Calculations on a Zn atom (bonded to 4 O; 3.25 Å from the defect) at interstitial H (charge -1; as a hydroxyl; nearest metals Zn at 2.7 Å, In at 2.8 Å, Ga at 2.8 Å, In at 3.0 Å and Zn at 3.1 Å) in low-density a-InGaZnO₄ (ρ = 5.24 g/cm³) with DFT-r2SCAN (remark: not checked against measurements; a learned potential made the glass; metals trap two of the electrons, and in HSE06 such forms are almost never as stable as charge +1; includes a lasting rearrangement of the glass; without the cell's charged background, about 0.2 eV higher per unit of positive charge; with the core hole its sign may differ) yield a Zn 1s binding energy shift in the initial-state approximation, relative to the Zn mean in the pristine film of -0.34 eV and an initial-state contribution to the Zn 1s binding energy shift, referenced to the same atom with no defect present of 0.01 eV.